DFT results

A complex of N incorporated on the O sublattice and Ag incorporated on the Zn sublattice in wurtzite zinc oxide (P6_3mc, hexagonal) (charge +1, spin 1/2, about Cs symmetry, nucleus: Zn with 4 O at 1.92 to 2.10 Å, 2.83 Å from the atom with the most spin, mean of 2 alike) was studied in DD-PBE0 on HSE06 geometries (remark: this charge is never the stable one; the ground state is unsure), where its quadrupole coupling eQVzz/h of ⁶⁷Zn equals 37.7 MHz and its net spin on the atom (in its Voronoi cell) equals 0.014 electrons.
A complex of Zn incorporated on the Al sublattice and Ca incorporated on the Al sublattice in wurtzite aluminum nitride (charge 0, spin 1, about C1 symmetry, nucleus: Zn with 4 N at 1.98 to 2.04 Å, part of the defect, 3.96 Å from the atom with the most spin) was studied in PBEsol on HSE06 geometries, where its quadrupole coupling eQVzz/h of ⁶⁷Zn equals 21.2 MHz and its net spin on the atom (in its Voronoi cell) equals 0.055 electrons.
W on In's site next to a vacancy of Zn in InGaZnO4 (P2/m) (Ga and Zn ordered in rows, charge 0, spin 1/2, on the In site with 6 O at a mean 2.19 Å, about C1 symmetry, nucleus: Zn with 5 O at 1.96 to 2.18 Å, 3.19 Å from the atom with the most spin) was studied in r2SCAN on HSE06 geometries (remark: sensitive to the k-mesh), where its quadrupole coupling eQVzz/h of ⁶⁷Zn equals 15.0 MHz and its net spin on the atom (in its Voronoi cell) equals 0.008 electrons.
Li on Ga's site next to Zn on Ga's site in wurtzite GaN (P63mc) (charge -1, spin 1, about Cs symmetry, nucleus: Zn with 4 N at 2.00 to 2.03 Å, part of the defect, 3.29 Å from the atom with the most spin) was studied in PBEsol on HSE06 geometries, where its quadrupole coupling eQVzz/h of ⁶⁷Zn equals 14.3 MHz and its net spin on the atom (in its Voronoi cell) equals 0.040 electrons.
N on O's site next to Zn on Al's site in alpha-Al2O3 (R-3c) (charge +1, spin 1/2, about C1 symmetry, nucleus: Zn with 4 O at 1.84 to 2.01 Å and 1 N at 2.22 Å, part of the defect, 2.22 Å from the atom with the most spin) was studied in r2SCAN on HSE06 geometries (remark: this charge is never the stable one), where its quadrupole coupling eQVzz/h of ⁶⁷Zn equals -27.4 MHz and its net spin on the atom (in its Voronoi cell) equals 0.029 electrons.
A complex of Zn incorporated on the Ga sublattice and Cd incorporated on the Ga sublattice in cubic gallium phosphide (charge -1, spin 1/2, about Cs symmetry, nucleus: Zn with 4 P at 2.34 to 2.39 Å, part of the defect, 2.36 Å from the atom with the most spin) was studied in HSE06, where its quadrupole coupling eQVzz/h of ⁶⁷Zn equals 12.9 MHz, its field-gradient asymmetry η equals 0.30, its net spin on the atom (in its Voronoi cell) equals 0.027 electrons, its net s spin on the atom (in its PAW sphere) equals -0.003 electrons, its net p spin on the atom (in its PAW sphere) equals 0.010 electrons and its net d spin on the atom (in its PAW sphere) equals 0.013 electrons.